Computed values

W₃MoSe₈ (Pmm2, no. 25), (010)-plane biaxial strain: +4.5%, cell clamped out of plane
functional: PBE
hole mass (harmonic mean over directions): 0.731 m_e

Au3AgSn4 (Pmma)
functional: MACE-MPA-0 (machine-learned potential)
lowest optical phonon at the zone centre (negative if imaginary): 17.25 cm⁻¹